Calculated properties

r2SCAN+D4 gives AlIn$_3$PAs$_3$ (R3m) ([1$\bar{1}$00] axis strained uniaxially by +1.5%) a calculated band gap E$_g$ of 0.72 eV. TM predicts that Co$_2$MnMg (P4/mmm) (-2.25% (001) biaxial strain, out-of-plane dimension fixed) has a calculated band gap E$_g$ of 0.00 eV. PET-OMAD-S (machine-learned potential) gives In$_2$Pt (Fm$\bar{3}$m) (biaxial ε$_∥$ = -1.2%, (111) plane) (remark: without LO-TO splitting) a highest optical phonon frequency at Γ of 142 cm-1. TPSS predicts that Zn$_6$NbZr (P4/mmm) has a volume of 15.4 Å^3/atom.